DFT results

With ωB97M-V//r²SCAN+rVV10, we obtain for α-cristobalite SiO₂(101) (4.9 single silanols per nm²) with adsorbed WOF₄ (coverage 0.61 per nm², intact) (remark: the same calculation in r2SCAN+rVV10 missed its lab check) an adsorption energy (negative if bound) of -1.09 eV.